First-principles data

Q: What does DFT-HSE06 give for MgGaAlS3Te (P1)?
A: The average volume per atom is 24.8 A^3/atom.

Q: What does DFT-HSE06 give for NbNi2 (Cmcm) ((001) plane strained biaxially by +1.6%, remaining dimensions unchanged) (remark: doubtful; without LO-TO splitting)?
A: The maximum zone-center phonon frequency (no LO-TO splitting) is 239 cm^-1.

Task: estimate the DFT-PBEsol result for Pt2CdCu (P4mm) (lattice fixed to that of Pt2AuCu) (remark: doubtful).
Answer: phonon contribution to the c-axis resistivity at 300 K 7.021 uOhm cm

Q: What does DFT-HSE06 give for Cd3In3P3Se2S (Cm)?
A: The formation energy per atom is -0.54 eV/atom.